Calculated properties

Crystal & System & Method & Smallest Wiberg bond order among the Ir–OH bonds & max Wiberg BO for Ir–hydroxo bonds & Iridium–water Wiberg bond order (WBO) \\
\hline
[Ir(OH)₅(H₂O)]2- in aqueous media & six-coordinate octahedral, total spin 0 & ωB97M-V/SMD//B3LYP-D4 with no outer waters & 0.42 & 0.52 & 0.26 \\
aqueous [Ir(OH)5(H2O)]⁻ & octahedral, doublet & ωB97M-V/SMD//B3LYP-D4 with no outer waters & 0.55 & 0.56 & 0.27 \\